{"formula": "VAgCs2S4", "sg": "Fddd", "xc": "r2SCAN", "cohesive energy [eV per atom]": 3.75}
{"formula": "Eu2O6S", "sg": "C2/c", "xc": "r2SCAN", "cohesive energy [eV per atom]": 5.27}
{"formula": "SeO2", "sg": "P42/mbc", "case": "on the r2SCAN+rVV10 structure", "xc": "RPA", "cohesive energy [eV per atom]": 3.18}
{"formula": "cubic WAg2O4", "xc": "r2SCAN", "cohesive energy [eV per atom]": 4.98}
{"formula": "2H-SnS2", "sg": "P-3m1", "xc": "r2SCAN", "cohesive energy [eV per atom]": 3.52, "measured": "cohesive energy = 3.49 eV per atom (heats of formation)"}
{"formula": "CoB", "sg": "Pnma", "xc": "r2SCAN", "cohesive energy [eV per atom]": 5.72}
{"formula": "cubic Laves phase Ru2La", "xc": "r2SCAN", "cohesive energy [eV per atom]": 5.60}
{"formula": "Ni2TaAl", "sg": "Fm-3m", "case": "on the r2SCAN structure", "xc": "RPA", "cohesive energy [eV per atom]": 5.36}
{"formula": "WB4", "sg": "P63/mmc", "xc": "r2SCAN", "cohesive energy [eV per atom]": 6.77}
{"formula": "D022 Al3Ta", "xc": "r²SCAN+rVV10", "cohesive energy [eV per atom]": 5.25, "measured": "cohesive energy = 4.79 eV per atom (DO22, derived from heat of formation)"}
{"formula": "Au3Hf", "sg": "Pmmn", "xc": "r²SCAN+rVV10", "cohesive energy [eV per atom]": 5.05}
{"formula": "δ-TiH2", "sg": "Fm-3m", "xc": "r²SCAN+rVV10", "cohesive energy [eV per atom]": 3.76, "measured": "TiH2 (phase not stated): cohesive energy = 3.59 eV per atom"}